First-principles data

Task: estimate the PBEsol (partly with r2SCAN force constants) + T-matrix and Boltzmann transport result for Y substituting for Ge (Y_Ge) in rutile germanium(IV) oxide (charge -1, no free-carrier scattering, 1e20 defects/cm³) (remark: the same calculation in r2SCAN missed its lab check on dopants that give free carriers; the defect's scattering is probably a little low; rough, as an atom is too loosely held to be harmonic).
Answer: κ_L (⊥ c, 300 K) 29.0 W/(m·K) and κ_L ∥ c at room temperature 46.6 W/(m·K)

Q: What does LC-ωPBE-D3(BJ)/SMD//B3LYP-D4 with no outer waters and a literature proton hydration energy give for the reaction [Sb(C4H4O6)(OH)(H2O)](aq) ⇌ [Sb(C4H3O6)(OH)]⁻(aq) + H2O + H⁺(aq) (ligand, in any protonation state: L-tartrate) (remark: the same calculation in ωB97M-V/SMD missed its lab check; the method's mean absolute error on like measurements is 4.1 log units)?
A: The pK_a at 25 °C is 3.9.

Q: What does r2SCAN+rVV10 give for the reaction MoOF5* + H2 → MoHOF4* + HF on amorphous Al2O3 with 7.2 OH per nm², carrying the product of MoF6 → MoF5* + F* (with one of the surface's O pulled off it and onto the Mo in the product's settled form, so that the unit has no bond to the surface) (1.11 nm² cell) (remark: not checked against measurements; one patch of a glass that a learned potential made; the precursor's own reaction is doubtful; the slab has a lower form)?
A: The activation energy from the adsorbed state is 1.63 eV, the TS energy relative to separated reactants is 1.52 eV, the ΔE_rxn (separated reactants → adsorbed products) is 0.52 eV, the energy of the separated products relative to the separated reactants is 1.05 eV and the energy required to desorb the gaseous product is 0.54 eV.

Task: estimate the r²SCAN result for polar orthorhombic ZrO2 containing Sn on 6.25% of cation sites and uncompensated V_O on 1.56% of O sites (stress-free, one quasi-random Zr30Sn2O63 cell, uniform polarization reversal through the tetragonal structure) (remark: not checked against measurements).
Answer: barrier height for polarization switching 37.6 meV per formula unit, energy difference between the reversed and initial states at fixed dopant positions 26.7 meV per formula unit and spontaneous polarisation along c, taken as half the switched charge 44.8 μC cm⁻²

Task: estimate the r2SCAN+rVV10 result for Hf0.5Zr0.5O2:Mg (Pca2₁, 3.12% cation-site substitution, 1.56% of O sites vacant for charge balance) ((111) film at -1% biaxial strain, one quasi-random Zr16Hf15MgO63 cell, uniform polarization reversal through the tetragonal structure) (remark: not checked against measurements).
Answer: barrier height for polarization switching 51.3 meV per formula unit, energy difference between the reversed and initial states at fixed dopant positions 12.4 meV per formula unit, spontaneous polarisation along c, taken as half the switched charge 51.3 μC cm⁻² and spontaneous polarization P_s perpendicular to the film plane 30.2 μC cm⁻²

Q: What does r2SCAN ΔSCF on r2SCAN+rVV10 geometries give for an O atom (in HO2; bonded to H and O, and to Ru of the surface) of reacted O2 (turned into HO2 (with H from the slab, on Ru)) on Ru(0001) with 1 ML of H in fcc sites (coverage 0.99 per nm²) (remark: not checked against measurements; other products may be lower)?
A: The ΔBE(O 1s) vs. O bonded to 2 H in gas-phase H2O, after adding the work function Φ of the adsorbate-free surface is -2.68 eV, the oxygen 1s chemical shift (initial-state part, relative to oxygen bonded to 2 H in H2O vapour, after adding the work function of the surface without adsorbates) is 3.01 eV and the O 1s binding-energy shift due to final-state effects, relative to oxygen bonded to 2 hydrogen atoms in gaseous H2O, after adding the work function of the surface without adsorbates is -5.69 eV.

Task: estimate the rev-vdW-DF2 on r2SCAN+rVV10 geometries result for the reaction Si-O + H2 → Si-H + H-O of one molecule with one Si-O bond in organosilicate glass (SiCOH) with CH3/Si = 2/3 (Si27C18O45H54 model) (at one 1.64 Å bond picked for a low transition state, with the attacked Si bonded to 3 O and 1 C, and the leaving O to 2 Si at an angle of 127° to the bond) (remark: not checked against measurements; the glass is a bond-switching model).
Answer: pre-reaction complex (PRC) formation energy from the free gas molecule and the empty glass host 0.09 eV

Task: estimate the r2SCAN+rVV10 result for anatase-type TiO2 containing 1 oxygen vacancy and 2 Ti-site Y for every 12 formula units (lowest arrangement found, stress-free, space group P1) (remark: not checked against measurements).
Answer: calculated band gap 3.1 eV